Compound; System; Method; Remark; ¹⁷O C_Q [MHz]
InGaZnO4 (amorphous); O atom (bonded to 3 In and 1 Zn at 1.92 to 2.32 Å), quenched structure 2, no defects; LAK on r²SCAN geometries; "such values missed their lab check; a learned potential made the glass"; 4.59